Simulation summary

- RbKCdSn (space group No. 38): hybrid DFT (HSE06) computed lowest direct bandgap 0.69 eV, computed energy gap including spin-orbit interaction 0.38 eV, computed lowest direct energy gap with spin–orbit effects 0.70 eV